Calculated properties

## a Si vacancy near the interface of Si2N2O on Si(001), 0.9 Å into the Si from interface 2, at a site bonded to 1 N + 1 O + 2 Si
TASK results
remark: one site in one model; the carrier is trapped on other atoms nearby; a broken-symmetry spin state; the same calculation in HSE06 missed its lab check
effective correlation energy U (negative for negative-U behavior), charge state 0: 0.80 eV

## interstitial C near the interface of SiO2 on the polar faces of 4H-SiC, 2.1 Å into the amorphous SiO2 from interface 1, the Si face, (0001), of 4H-SiC against SiO2, bonded to 1 O at charge +2, bonded to 1 H + 1 O + 1 Si at charge -1
TASK results
remark: one site in one model; the defect moves or rebonds away from this site; the same calculation in HSE06 missed its lab check
effective correlation energy U (negative for negative-U behavior), charge state 0: 3.39 eV

## extra hydrogen atom in an interstitial position near the boundary between SiO<sub>2</sub> (amorphous) and MoS<sub>2</sub> (monolayer), 5.1 Å from interface 2 in a-SiO<sub>2</sub>, bonded to 1 O for q = +1 and to 1 Si for q = -1
TASK results
remark: one site in one model; its depth differs with its charge; the same calculation in HSE06 missed its lab check
effective correlation energy U (negative for negative-U behavior), charge state 0: -0.61 eV

## H interstitial near the interface of pseudomorphic Al<sub>0.25</sub>Ga<sub>0.75</sub>As with GaAs(001), 0.1 Å inside GaAs from interface 1, neighbours 1 As + 1 Ga (charge +1) and 1 Ga (charge -1)
HISS results
remark: one site in one model; the same calculation in HSE06 missed its lab check
effective correlation energy U (negative for negative-U behavior), charge state 0: -0.78 eV

## extra oxygen atom in an interstitial position near the boundary between HfO<sub>2</sub> (amorphous) and WS<sub>2</sub> (monolayer), 0.3 Å into the monolayer WS2 from interface 1, bonded to 3 Hf at charge +1, bonded to 3 Hf at charge -2
r2SCAN+rVV10 results
remark: one site in one model; includes a wider rearrangement of the stack; the defect moves or rebonds away from this site; not converged with the cell's size; its depth differs with its charge; the same calculation in HSE06 missed its lab check
effective correlation energy U (negative for negative-U behavior), charge state 0: 3.09 eV
effective correlation energy U (negative for negative-U behavior), charge state -1: -1.84 eV

## a Ga vacancy near the interface of Al2O3 on As-terminated In0.5Ga0.5As(001), 8.4 Å into the In0.5Ga0.5As from interface 2, the lower As-terminated (001) face of In0.5Ga0.5As against Al2O3, at a site bonded to 4 As
r2SCAN meta-GGA results
remark: one site in one model; the same calculation in HSE06 missed its lab check
effective correlation energy U (negative for negative-U behavior), charge state -2: 0.38 eV

## Ga-vacancy defect near the interface of a pseudomorphically strained Al<sub>0.25</sub>Ga<sub>0.75</sub>N epilayer on GaN(0001), 6.1 Å into the Al<sub>0.25</sub>Ga<sub>0.75</sub>N from interface 2, the N-face (000-1) of GaN against Al<sub>0.25</sub>Ga<sub>0.75</sub>N, site bonded to 4 N
r2SCAN meta-GGA results
remark: one site in one model; a broken-symmetry spin state; the same calculation in HSE06 missed its lab check
effective correlation energy U (negative for negative-U behavior), charge state 0: 0.92 eV

## V_Si near the Al<sub>2</sub>O<sub>3</sub>/Si(001) interface, 4.6 Å into the Si from interface 2, the lower (001) face of Si against Al2O3, at a site bonded to 4 Si
TASK results
remark: one site in one model; the same calculation in HSE06 missed its lab check
effective correlation energy U (negative for negative-U behavior), charge state +1: 0.22 eV

## N replacing O near the interface between an Al<sub>2</sub>O<sub>3</sub> overlayer and GaN(0001), interface 1 between GaN (Ga face, (0001)) and amorphous Al<sub>2</sub>O<sub>3</sub>, 2.7 Å into the Al<sub>2</sub>O<sub>3</sub>, 3 Al nearest neighbours
HISS results
remark: one site in one model; includes a wider rearrangement of the stack; not converged with the cell's size; the same calculation in HSE06 missed its lab check
effective correlation energy U (negative for negative-U behavior), charge state 0: 1.51 eV

## interstitially incorporated H close to where an amorphous Al<sub>2</sub>O<sub>3</sub> film meets bixbyite-phase In<sub>2</sub>O<sub>3</sub>(001), 0.6 Å from interface 2 in a-Al<sub>2</sub>O<sub>3</sub>, bonded to 1 O for q = +1 and to 2 Al for q = -1
TASK results
remark: one site in one model; its depth differs with its charge; the same calculation in HSE06 missed its lab check
effective correlation energy U (negative for negative-U behavior), charge state 0: -3.94 eV

## interstitial O near the a-SiO<sub>2</sub>/a-InGaZnO<sub>4</sub> interface in structure model 2, host: amorphous InGaZnO<sub>4</sub>, depth from interface 2: 4.0 Å, coordination at charge +2: 2 In + 1 Zn, at charge -2: 2 In + 1 Zn
TASK results
remark: one site in one model; the defect moves or rebonds away from this site; not converged with the cell's size; its depth differs with its charge; the same calculation in HSE06 missed its lab check
effective correlation energy U (negative for negative-U behavior), charge state 0: 1.14 eV
effective correlation energy U (negative for negative-U behavior), charge state -1: -1.00 eV

## interstitial O in amorphous In-Zn oxide (In:Zn = 1:1), at a site where it rests at charge 0 as a peroxide ion, with O bonded to Zn at 1.99 Å, Zn at 2.16 Å, In at 2.21 Å, and O bonded to Zn at 2.12 Å, Zn at 2.19 Å, In at 2.30 Å
HSE06 hybrid DFT results
remark: a learned potential made the glass; not checked against measurements, and a related check on crystals missed; a single hole may be bound too weakly; one site in one model; includes a lasting rearrangement of the glass
effective electron–electron correlation energy U: -0.70 eV

## O interstitial in an amorphous In-Ga mixed oxide (In:Ga = 2:1 by moles of metal), at a site where it rests at charge 0 as a peroxide ion, with O bonded to Ga at 2.14 Å, In at 2.24 Å, In at 2.44 Å, and O bonded to Ga at 2.05 Å, In at 2.23 Å, In at 2.40 Å, In at 2.63 Å
HISS results
remark: a learned potential made the glass; not checked against measurements, and a related check on crystals missed; a single hole may be bound too weakly; one site in one model; a lower form of another sort isn't counted
effective electron–electron correlation energy U: -0.55 eV

## N on O's site in amorphous Ga-Zn oxide (Ga:Zn = 1:1), at an O site originally bonded to Ga at 1.85 Å, Ga at 1.86 Å, Ga at 1.87 Å
r2SCAN meta-GGA results
remark: a learned potential made the glass; not checked against measurements, and a related check on crystals missed; a single hole may be bound too weakly; one site in one model
effective electron–electron correlation energy U: 0.41 eV

## O interstitial defect in the vicinity of the monoclinic HfO<sub>2</sub>(001)/a-SiO<sub>2</sub> interface, 0.3 Å into the monoclinic HfO2 from interface 2, bonded to 2 Si at charge +2, bonded to 2 Si at charge -2
HISS results
remark: one site in one model; the defect moves or rebonds away from this site; its depth differs with its charge; the same calculation in HSE06 missed its lab check
effective correlation energy U (negative for negative-U behavior), charge state +1: 0.39 eV
effective correlation energy U (negative for negative-U behavior), charge state 0: 1.34 eV

## an N vacancy near the interface of Si3N4 on GaN(1-100), 0.5 Å into the GaN from interface 2, at a site bonded to 3 Ga + 1 Si
r2SCAN meta-GGA results
remark: one site in one model; the same calculation in HSE06 missed its lab check
effective correlation energy U (negative for negative-U behavior), charge state 0: 0.13 eV
effective correlation energy U (negative for negative-U behavior), charge state -1: 1.61 eV
effective correlation energy U (negative for negative-U behavior), charge state -2: -0.06 eV